Computed values

According to LDA, indium substituting for silicon in fluorite-type NiSi2 (1-in-16 replacement) has a density of electronic states g(E) within roughly 0.4 eV on either side of the Fermi level of 0.278 states/eV per atom.
According to PBEsol, AuPt in P-6m2, hexagonal has a density of electronic states g(E) within roughly 0.4 eV on either side of the Fermi level of 0.589 states/eV per atom.
According to PBE, a neutral C-on-Ge antisite in Si2CGe in R3m (28-atom cell) has a density of electronic states g(E) within roughly 0.4 eV on either side of the Fermi level of 0.154 states/eV per atom.
According to r2SCAN+SOC, chlorine substituting for phosphorus in WTiCP in R3m, rhombohedral (1-in-7 replacement) has a density of electronic states g(E) within roughly 0.4 eV on either side of the Fermi level of 0.445 states/eV per atom.
At the r2SCAN+SOC level, selenium substituting for bromine in a sheet of CuCa2O2Br2 (1-in-8 replacement) shows a density of electronic states g(E) within roughly 0.4 eV on either side of the Fermi level of 0.171 states/eV per atom.
According to PBEsol, Ru2Pt2NiAl5 in P4mm has a density of electronic states g(E) within roughly 0.4 eV on either side of the Fermi level of 0.429 states/eV per atom.
According to rSCAN, Ti6C5N in P-3m1, trigonal has a density of electronic states g(E) within roughly 0.4 eV on either side of the Fermi level of 0.186 states/eV per atom.
According to PBEsol, A15 OsNb3 has a density of electronic states g(E) within roughly 0.4 eV on either side of the Fermi level of 0.665 states/eV per atom.
At the LDA level, tantalum substituting for zirconium in tetragonal Al3Zr (25% Ta doping) shows a density of electronic states g(E) within roughly 0.4 eV on either side of the Fermi level of 0.280 states/eV per atom.
According to rSCAN, a neutral yttrium monovacancy in Ru2YSi2 in I4/mmm, tetragonal (25 atoms/cell) has a density of electronic states g(E) within roughly 0.4 eV on either side of the Fermi level of 0.475 states/eV per atom.
According to LDA, osbornite (TiN) has a density of electronic states g(E) within roughly 0.4 eV on either side of the Fermi level of 0.395 states/eV per atom and a highest Γ-point phonon frequency of the simulation cell of 584.5 cm⁻¹.
According to optB88-vdW, Au4In4Sn3Sb in Pm has a density of electronic states g(E) within roughly 0.4 eV on either side of the Fermi level of 0.390 states/eV per atom.
At the r2SCAN+rVV10 level, Ta5Ge3 in Fmmm, orthorhombic shows a density of electronic states g(E) within roughly 0.4 eV on either side of the Fermi level of 0.351 states/eV per atom.
According to TPSS, chromium substituting for iron in FeLiP in P4/nmm, tetragonal (12.5% Cr doping) has a density of electronic states g(E) within roughly 0.4 eV on either side of the Fermi level of 0.483 states/eV per atom, a near-E_F spin polarization of -27.59 %, a total spin moment m_s of the cell of 4.038 Bohr magnetons and a largest local spin magnetic moment μ_spin of 1.381 Bohr magnetons.
At the r2SCAN+rVV10 level, tantalum substituting for titanium in CoTiZrSi2 in I-4m2, tetragonal (20% Ta doping) shows a density of electronic states g(E) within roughly 0.4 eV on either side of the Fermi level of 0.561 states/eV per atom, a near-E_F spin polarization of 29.29 %, a total spin moment m_s of the cell of 8.859 Bohr magnetons and a largest local spin magnetic moment μ_spin of 1.306 Bohr magnetons.
According to LDA, bismuth substituting for niobium in NbTaZr2N4 in Pmm2, orthorhombic (1-in-4 replacement) has a density of electronic states g(E) within roughly 0.4 eV on either side of the Fermi level of 0.346 states/eV per atom.